Compound	Case	Method	Remark	Result
otherwise clean InAs(110)	reaction C2H5* + H* → C2H6(g) (recombinative desorption) at two top atoms that face each other across a trough (In-C2H5 and As-H), 1.57 nm² cell	HSE06-D3(BJ)//r²SCAN+rVV10	r2SCAN+rVV10 missed its lab check on barriers	activation barrier 0.92 eV; reverse barrier from the adsorbed products 2.01 eV
otherwise Cl-passivated Ge(001)-2×1 surface	reaction F* + H* → HF(g) (recombinative desorption) at the two atoms of one dimer (Ge-F and Ge-H), periodic surface cell, 2.56 nm²	RPBE//r²SCAN+rVV10	r2SCAN+rVV10 missed its lab check on barriers	activation barrier 1.56 eV; reverse barrier from the adsorbed products 0.86 eV
amorphous SiO2 with 4.1 OH per nm²	etch step (*O)2SiF2 + Cl2(g) → (*O)SiClF2 + *OCl (Cl2 breaking the Si-O back bond; once the site has reacted with 1 HF), at the Si that starts bonded to F at 1.57, F at 1.58, O at 1.60 and O at 1.61 Å, whose 1.60 Å bond breaks, 1.45 nm² cell	HSE06-D3(BJ)//r²SCAN+rVV10	r2SCAN+rVV10 missed its lab check on barriers; a higher saddle may lie on the way; a lower path may exist; a spin crossing wasn't calculated; one patch of a glass that a learned potential made; one site of one small amorphous model; the surface is metastable, as it has a lower form	ΔE‡ relative to the adsorbed reactants 3.38 eV; ΔE_TS vs. isolated reactants 2.91 eV; backward activation energy E_a,b 1.77 eV; effective barrier (largest energy rise from an earlier to a later state along the pathway) 3.38 eV
GaN (0001) terminated by OH on 75% of the top Ga sites and H₂O on the other 25%	reaction O-H* + SiH3(NiPr2) → O-SiH3* + HNiPr2 (first ligand exchange), periodic surface cell, 1.05 nm²	HSE06-D3(BJ)//r²SCAN+rVV10	r2SCAN+rVV10 missed its lab check on barriers; other bonds change too; the polar slab has an unscreened field	highest minimum-to-saddle barrier 0.26 eV; energy of the transition state above the separated reactants -0.32 eV; reverse barrier from the adsorbed products 0.76 eV; effective energy barrier including the desorption step (largest climb from any state to any later state) 0.44 eV
(0001) surface of α-Al₂O₃, hydroxylated with 15.3 bridging OH per nm²	reaction O-H* + (O)2SiH(NMe2)* → (O)3SiH* + HNMe2 (later ligand exchange; following O-H* + SiH(NMe2)3 → O-SiH(NMe2)2* + HNMe2 and then O-H* + O-SiH(NMe2)2* → (O)2SiH(NMe2)* + HNMe2; the grafted Si is bonded to two O of the surface), slab area 1.37 nm² per cell	rev-vdW-DF2//r²SCAN+rVV10	r2SCAN+rVV10 missed its lab check on barriers; a higher saddle may lie on the way	activation energy 0.72 eV
dimerized Si₀.₅Ge₀.₅(100)-(2×1) with all dimer atoms singly capped by hydrogen	etch step H2O2(g) → H2O (near the surface, with no covalent bond to it) + O (on a further Ge and its neighbour Ge), with the surface's Ge-Ge and Ge-Ge parted (the first reaction of H2O2 near the Ge-Ge back bond of (*Ge)(*Si)(*SiH)GeH), near the site: one Ge that starts bonded to Si at 2.38, Ge at 2.44, Ge at 2.44 and Ge at 2.46 Å, 1.22 nm² cell	RPBE//r²SCAN+rVV10	r2SCAN+rVV10 missed its lab check on barriers; another bond may react more easily; one random arrangement of the alloy	ΔE‡ relative to the adsorbed reactants 0.69 eV; ΔE_TS vs. isolated reactants 0.82 eV; backward activation energy E_a,b 2.07 eV; effective barrier (largest energy rise from an earlier to a later state along the pathway) 0.82 eV
β-Si₃N₄(10-10) passivated by 4.5 NH₂ and 4.5 NH per nm²	etch step (*N)2SiF2 + HF(g) + NH3(g) → (*N)SiF3 + *NH + NH3(g) (HF breaking the Si-N back bond, with NH3 as the proton's relay; once the site has reacted with 1 HF), 1.32 nm^2 surface supercell	r²SCAN+rVV10	this method missed its lab check on barriers; a higher saddle may lie on the way; a lower path may exist; the saddle covers only part of the step	intrinsic barrier from the adsorbed state 1.16 eV
hydroxylated monoclinic-phase HfO₂ (-111), OH site density 2.3 per nm² terminal plus 2.3 per nm² bridging	reaction O-H* + Ga(NMe2)3 → O-Ga(NMe2)2* + HNMe2 (first ligand exchange), periodic surface cell, 1.31 nm²	rev-vdW-DF2//r²SCAN+rVV10	r2SCAN+rVV10 missed its lab check on barriers; the reference surface relaxed to a lower form; the surface rearranged as it relaxed	forward reaction barrier from the adsorbed state 0.49 eV; energy of the transition state above the separated reactants -2.18 eV; reverse barrier from the adsorbed products 1.00 eV; effective energy barrier including the desorption step (largest climb from any state to any later state) 0.73 eV
Cl-terminated Si(100)-(2×1), one Cl per dimer atom	etch step (*O)2(*SiCl)SiCl + Cl(g) → (*O)2SiCl2 + *SiCl• (Cl• breaking the Si-Si dimer bond; O inserted in two of its back bonds), 1.18 nm^2 surface supercell	HSE06-D3(BJ)//r²SCAN+rVV10	this method missed its lab check on barriers; a lower path may exist; its electronic state is in doubt; semilocal DFT tends to lower or remove radicals' barriers	intrinsic barrier from the adsorbed state 0.52 eV; activation barrier in the reverse direction 2.34 eV
bare Co(0001) facet	reaction W(CO)5* → W(CO)4* + CO* (further dissociation; following W(CO)6 → W(CO)5* + CO*; the grafted W is bonded to three Co of the surface), periodic surface cell, 0.84 nm²	rev-vdW-DF2//r²SCAN+rVV10	not checked against measurements; the saddle may be that of another motion	ΔE‡ (from the start of the path) 0.45 eV; ΔE‡_rev 0.01 eV
clean InN(0001)-(2×2) surface with In adatoms	reaction Al(CH3)3(g) → Al(CH3)2* + CH3* (dissociative adsorption; Al(CH3)2 goes to the In rest atom and CH3 to the In adatom) at an adatom and the nearest rest atom (bare In and bare In), periodic surface cell, 1.30 nm²	r²SCAN+rVV10	this method missed its lab check on barriers	forward reaction barrier from the adsorbed state 0.28 eV; energy of the transition state above the separated reactants -1.01 eV; reverse barrier from an intermediate 0.12 eV; overall reaction barrier, maximum energy rise from any state to a subsequent state 0.28 eV
α-MoO₃ (010), clean surface	ligand transfer O* + GeF4 → O-GeF3* + F*, which hands F to a top Mo atom (originally bonded to 6 O), 1.29 nm^2 surface supercell	RPBE//r²SCAN+rVV10	not checked against measurements; the slab may be too thin	intrinsic barrier from the adsorbed state 1.11 eV; ΔE_TS (relative to the separated reactants) 1.47 eV; activation barrier in the reverse direction 0.11 eV; overall activation energy, taken as the largest climb from any state to a later one 1.47 eV
otherwise clean InP(111)A-(2×2)	reaction AsH2C(CH3)3(g) + CH3* → AsHC(CH3)3* + CH4(g) (exchange with a surface group; the molecule's H atom bonds to the surface group's C atom, and the rest of the molecule stays on the surface) at a surface In atom, H adsorbed on a neighbouring P atom, 1.80 nm² slab cell	r²SCAN+rVV10	not checked against measurements	forward reaction barrier from the adsorbed state 0.90 eV; energy of the transition state above the separated reactants 0.06 eV; reverse barrier from the adsorbed products 1.51 eV
bare GaAs(110) slab	etch step F2(g) → F (on 1 As) + F (on 1 Ga) (F2 breaking its F-F bond), supercell cross-section 1.35 nm²	r²SCAN+rVV10	not checked against measurements; no saddle was found	E_act (measured from the beginning of the reaction pathway) 0.00 eV
ScF₃(100) surface at a six-coordinate site	ligand transfer F* + HCl → Cl* + HF, which hands Cl to a top Sc atom (originally bonded to 6 F), 1.62 nm^2 surface supercell	RPBE//r²SCAN+rVV10	r2SCAN+rVV10 missed its lab check on barriers; a barrierless path may exist; a higher saddle may lie on the way; a lower path may exist	intrinsic barrier from the adsorbed state 0.05 eV; ΔE_TS (relative to the separated reactants) 0.25 eV; reverse barrier from the adsorbed products 0.72 eV